CuAu-I ordered InGaAs2, biaxially strained by +0.5% in the (001) plane / DFT-LDA / energy relative to the unstrained cell 0.364 meV/atom / mean in-plane stress, positive in tension 0.467 GPa
rock salt silver monochloride [Fm-3m], biaxially strained by -1.5% in the (110) plane / MACE-MPA-0 (machine-learned potential) / energy relative to the unstrained cell 0.855 meV/atom / mean in-plane stress, positive in tension -0.406 GPa
NiCoNa2O4 [P-3m1], (0001)-plane biaxial strain: +1.6%, cell clamped out of plane / CHGNet 0.3.0 (machine-learned potential) / energy relative to the unstrained cell 3.840 meV/atom / mean in-plane stress, positive in tension 3.603 GPa
SnSi2Ge3 [I-4m2], biaxially strained by +1.5% in the (001) plane / r2SCAN meta-GGA / energy relative to the unstrained cell 4.126 meV/atom / mean in-plane stress, positive in tension 1.941 GPa
SiGe [Pmma], +1% biaxial strain in the (001) plane / PET-OMat-S (machine-learned potential) / energy relative to the unstrained cell 1.871 meV/atom / mean in-plane stress, positive in tension 1.359 GPa
MoWSn2S8 [Pmm2], biaxially strained by -4.5% in the (100) plane / r2SCAN+rVV10 (remark: doubtful: it includes the strain energy of another functional's geometry) / energy relative to the unstrained cell 5.418 meV/atom
BiSbSeTe2 [R3m], -2.4% uniaxial strain along [0001] / DFT-LDA / energy relative to the unstrained cell 2.063 meV/atom / uniaxial stress, positive in tension -0.927 GPa
Ni2CoSi6 [I4/mmm], sheared by +4.5% between the [001] and [100] axes / GFN1-xTB (tight binding) (remark: doubtful: this method may have relaxed the cell to another structure than the given one) / energy relative to the unstrained cell 0.304 meV/atom / shear stress 2.020 GPa
Al2In4P5Sb [Pm], -4.5% uniaxial strain parallel to [001] / PET-OMAD-S (machine-learned potential) / energy relative to the unstrained cell 15.75 meV/atom / uniaxial stress, positive in tension -4.433 GPa
epsilon-indium(II) selenide, (0001)-plane biaxial strain: +2%, cell clamped out of plane / CHGNet 0.3.0+D3(BJ) (machine-learned potential) / energy relative to the unstrained cell 4.249 meV/atom / mean in-plane stress, positive in tension 0.943 GPa
Ti4C3 [R-3m], (10-10)-plane biaxial strain: +3%, cell clamped out of plane / PET-OMAD-S (machine-learned potential) / energy relative to the unstrained cell 25.76 meV/atom / mean in-plane stress, positive in tension 10.35 GPa
Ni2Co3Si10 [C2/m], sheared by +2.25% between the [100] and [010] axes / MACE-MPA-0 (machine-learned potential) / energy relative to the unstrained cell 1.024 meV/atom / shear stress 1.114 GPa
InSbPAs [Pmm2], biaxially strained by +0.75% in the (010) plane / DFT (PBE) / energy relative to the unstrained cell 0.637 meV/atom / mean in-plane stress, positive in tension 0.415 GPa
hexagonal trisodium antimonide, +1% uniaxial strain parallel to [1-100] / DFT (PBEsol) / energy relative to the unstrained cell 0.131 meV/atom / uniaxial stress, positive in tension 0.369 GPa
W4Mo3 [Fmm2], +2% uniaxial strain along [010] / PET-MAD-S 1.6 (machine-learned potential) / energy relative to the unstrained cell 5.624 meV/atom / uniaxial stress, positive in tension 5.679 GPa
HfSi2N4 [Pm], under uniaxial strain of -3% in the [010] direction, other dimensions fixed / PET-OMat-S (machine-learned potential) / energy relative to the unstrained cell 12.78 meV/atom / uniaxial stress, positive in tension -11.59 GPa